Computed values

formula  symmetry  case  functional  remark  result
corundum-type In2O3  R-3c  -  DFT-PBE  doubtful  harmonic average of the effective mass of holes over crystal directions 1.672 mₑ
trigonal TiSi3O8  P3m1  -  DFT-r2SCAN  -  harmonic average of the effective mass of holes over crystal directions 1.483 mₑ
hexagonal InAlO3  P63/mmc  -  DFT-PBE  -  harmonic average of the effective mass of holes over crystal directions 1.478 mₑ
monoclinic Li2PbO2  C2/c  -  WC  doubtful  harmonic average of the effective mass of holes over crystal directions 1.441 mₑ
tetragonal SrMg2N2  P4mm  -1% uniaxial strain along [100]  TPSS  -  harmonic average of the effective mass of holes over crystal directions 1.189 mₑ
orthorhombic K2AgTaS4  Fddd  -  DFT-PBE  -  harmonic average of the effective mass of holes over crystal directions 1.480 mₑ
trigonal Ba2SrZr2SnO9  P3m1  +1% biaxial strain in the (0001) plane  DFT-PBE  doubtful  harmonic average of the effective mass of holes over crystal directions 1.212 mₑ
cubic Cs2TlBiBr6  Fm-3m  -0.8% biaxial strain in the (001) plane  DFT-PBE  -  harmonic average of the effective mass of holes over crystal directions 0.175 mₑ; energy difference ΔE with respect to the unstrained lattice 0.720 meV per atom; half-trace of the in-plane stress tensor (compression negative) -0.300 GPa
rhombohedral Li7BiO6  R3  -  DFT-PBEsol  doubtful  harmonic average of the effective mass of holes over crystal directions 3.362 mₑ
monoclinic SnPtS4  C2/m  -  LDA (VWN)  doubtful  harmonic average of the effective mass of holes over crystal directions 0.558 mₑ
monoclinic Na2CoAlO4  C2/m  -  DFT-PBEsol  -  harmonic average of the effective mass of holes over crystal directions 4.767 mₑ; isotropic shear modulus μ (Hill approximation) 98.11 GPa; Hill Young's modulus EH 240.5 GPa; Poisson's ratio from the Hill-averaged bulk and shear moduli 0.226; isotropic aggregate VP 7.988 km/s
PdAs6H12O4  C2/m  -  DFT (LDA)  -  harmonic average of the effective mass of holes over crystal directions 1.530 mₑ
orthorhombic Hf2ZrSnO8  Pmm2  -  PBEsol+U  -  harmonic average of the effective mass of holes over crystal directions 1.439 mₑ
monoclinic KFeSe2  C2/c  -1.5% biaxial strain in the (001) plane  DFT-PBEsol  doubtful: the gap is so narrow that the bands may be inverted  harmonic average of the effective mass of holes over crystal directions 0.932 mₑ
hexagonal LiZnSb  P63mc  at 6 GPa  DFT-r2SCAN  -  harmonic average of the effective mass of holes over crystal directions 0.182 mₑ
RuO4  P-43n  at 1 GPa  rev-vdW-DF2  -  harmonic average of the effective mass of holes over crystal directions 3.530 mₑ
tetragonal strontium titanate  -  -  DFT-PBE  doubtful  harmonic average of the effective mass of holes over crystal directions 1.443 mₑ
Hf3Zr2S10  -  sheet, +1% uniaxial strain along a shortest lattice vector  RPBE  -  harmonic average of the effective mass of holes over crystal directions 0.266 mₑ
orthorhombic SiO2 (silica)  Ima2  +1.5% biaxial strain in the (001) plane, other dimensions held  PBE+D3  doubtful  harmonic average of the effective mass of holes over crystal directions 4.410 mₑ
orthorhombic MgCdZn2O4  Amm2  +2.4% biaxial strain in the (001) plane, other dimensions held  PBEsol+D3(BJ)  -  harmonic average of the effective mass of holes over crystal directions 0.448 mₑ
rhombohedral Cs2In2Br3F3  R3m  +1.2% biaxial strain in the (0001) plane  DFT (LDA)  -  harmonic average of the effective mass of holes over crystal directions 1.254 mₑ; energy difference ΔE with respect to the unstrained lattice 1.072 meV per atom; half-trace of the in-plane stress tensor (compression negative) 0.592 GPa
tetragonal RbAgO  P4/nmm  -  PBE+D3(BJ)  doubtful  harmonic average of the effective mass of holes over crystal directions 2.879 mₑ
monoclinic Sr2ZnTeO6  C2/m  +0.75% biaxial strain in the (001) plane  DFT-PBEsol  doubtful  harmonic average of the effective mass of holes over crystal directions 1.786 mₑ
rhombohedral BaAl2HfO6  R32  at 12 GPa  DFT-PBEsol  -  harmonic average of the effective mass of holes over crystal directions 1.025 mₑ